| compound | space group | system | theory | calculated E<sub>g</sub> [eV] | measured |
|---|---|---|---|---|---|
| Mg<sub>8</sub>Pt<sub>4</sub>Pd<sub>2</sub>LiZn | No. 10 | - | HSE06 | 0.0 | - |
| rutile MgF<sub>2</sub> | - | under biaxial strain of +3% in the (110) plane | GW (G0W0@PBEsol) | 11.0 | unstrained MgF2 (P42/mnm): optical gap = 11.8 eV (single crystal) |
| InGa<sub>3</sub>Al<sub>4</sub>N<sub>8</sub> | No. 156 | under an applied pressure of 6 GPa | HSE06 | 2.7 | - |
| NbW<sub>3</sub>S<sub>3</sub>Se<sub>5</sub> | No. 156 | under biaxial strain of +1% in the (0001) plane | r2SCAN+D3(BJ) | 0.0 | - |